Computed values

Calculations on H at an interstitial site in Zr3UN4 (P2/c, no. 13) with r2SCAN meta-GGA yield a binding energy of a single interstitial H atom of -0.86 eV, a ΔV_rel(H_i) of 3.6 Å3 and a change in total magnetic moment of the cell on adding one H atom of 0.08 μB.